Calculated properties

Compound; Symmetry; Case; Functional; Remark; Volume [Å³ per atom]
NiSO; R3m; -; PBE+D3(BJ); -; 13.1
Al4HfZrC5; R3m; +0.75% biaxial strain in the (0001) plane; DFT-r2SCAN; -; 12.0
NaSbSeTe; P3m1; -; DFT-PBE; doubtful: it relaxed to a cell whose proportions differ from the given one's by over 8%; 37.2
Nb3Mo3AgAl; Pmm2; +2.4% uniaxial strain parallel to [010]; PET-OMat-S (machine-learned potential); -; 17.0